First-principles data

* spinel ZnGa$_2$O$_4$ in Fd-3m, cubic, +1.6% uniaxial deformation along [001]: vdW-DF3-opt1 strain energy per atom 0.995 meV atom⁻¹, tension-positive uniaxial stress 2.240 GPa
* CHN$_5$O$_3$ in Cc, monoclinic, -1.6% uniaxial deformation along [001]: PET-MAD-S 1.6+D3(BJ) (machine-learned potential) strain energy per atom 0.125 meV atom⁻¹, tension-positive uniaxial stress -0.229 GPa
* vacancy-ordered double perovskite Rb$_2$SeBr$_6$, +2.4% uniaxial deformation along [111]: SevenNet-l3i5 (machine-learned potential) strain energy per atom 0.797 meV atom⁻¹, tension-positive uniaxial stress 0.289 GPa
* Sr$_2$ZrTaO$_6$ in Fm-3m, cubic, -1% uniaxial deformation along [110]: PET-OMat-S (machine-learned potential) strain energy per atom 0.692 meV atom⁻¹, tension-positive uniaxial stress -1.549 GPa